DFT results

* monoclinic gallium(III) oxide, strontium substituting for gallium, octahedral Ga site, charge -1, no free-carrier scattering, 1e20 defects/cm³, averaged over directions: r²SCAN + T-matrix and Boltzmann transport (remark: this method missed its lab check on dopants that give free carriers; the defect's scattering is probably a little low) phonon thermal conductivity at room temperature with defect-induced force-constant changes but no mass difference 14.2 W/(m K)
* indium gallium zinc oxide (space group R3m, rhombohedral), titanium substituting for indium, ordered model, charge +1, no free-carrier scattering, 1e20 defects/cm³: PBEsol (partly with r²SCAN force constants) + T-matrix and Boltzmann transport (remark: the same calculation in r2SCAN missed its lab check on dopants that give free carriers; the defect's scattering is probably a little low; the real, disordered material conducts heat much less well) lattice thermal conductivity along the c axis at room temperature 15.4 W/(m K)